hybrid DFT (HSE06) predicts that BeCdGe2P4 [I-4] has a theoretical bandgap of 1.7 eV.
DFT (r2SCAN) predicts that monoclinic CsLiSnS₂ [No. 12] has an electron effective mass m* of 0.46 m_e.
DFT (r2SCAN) gives cubic CaMnCr₄Se₈ [No. 216] (+0.5% uniaxial strain along [111]) a maximum local spin moment of 4.443 μB, a ΔE vs. the undeformed cell of 0.124 meV per atom and a uniaxial stress (tension positive) of 0.342 GPa.
HSE03 gives hexagonal ZrO [No. 189] (on the lattice of TiO) a theoretical bandgap of 0.0 eV.
DFT (r2SCAN) predicts that trigonal GeS₂ [No. 152] (+1.5% biaxial strain in the (0001) plane) has a lowest zone-centre optic mode frequency (negative when imaginary) of 48.56 cm-1.
MACE-MPA-0 (machine-learned potential) predicts that trigonal HfNbSi₂C₄ [No. 156] has an elastic tensor component C44 of 18.76 GPa and a polycrystalline Poisson's ratio ν (Hill average) of 0.374.
SOGGA gives In3GaPSb3 [Pm] (+1.5% shear strain between [001] and [010]) a lowest zone-centre optic mode frequency (negative when imaginary) of 21.88 cm-1.
rMS-RPBEl gives orthorhombic TaNb₂CN₂ [No. 38] (remark: doubtful: it includes the strain energy of another functional's geometry) an E_form of -0.8 eV atom⁻¹.
MACE-MPA-0 (machine-learned potential) gives orthorhombic Y₄SbS₃ [No. 65] an E_form of -1.7 eV atom⁻¹.
r2SCAN+D3(BJ)-ATM predicts that TiO₂-II [No. 60] has a lowest zone-centre optic mode frequency (negative when imaginary) of 151.0 cm-1, an average electronic part of the relative permittivity of 6.690 and an isotropically averaged refractive index n(λ → ∞) of 2.586. In experiments on TiO2 (phase not stated), the refractive index is 2.71 (polymorph). In experiments on TiO2 (rutile, P42/mnm), the electronic permittivity is 7 (single crystal, direction not clearly stated).
DFT-LDA gives rhombohedral Mg₂Hg₂ZnS₅ [No. 160] an electron effective mass m* of 0.09 m_e.
hybrid DFT (HSE06) predicts that hexagonal TiNb₂AlC₂ [No. 194] has a theoretical bandgap of 0.0 eV.
SG4 gives cubic V₂MoCu [No. 225] (remark: without LO-TO splitting) a highest Γ-point phonon frequency of 260 cm-1.
DFT (PBEsol) predicts that TiSi2O6 [P-31m] (remark: without LO-TO splitting) has a highest Γ-point phonon frequency of 805 cm-1.
r2SCAN+D3(BJ) predicts that VSeBr [P21/m] (at 4 GPa) has a net spin moment of 0.7 μB/atom.
DFT (r2SCAN) predicts that rhombohedral ordered Si₀.₃Ge₀.₇ [No. 160] (+2% biaxial strain in the (0001) plane, other dimensions held) has a lowest zone-centre optic mode frequency (negative when imaginary) of 52.19 cm-1.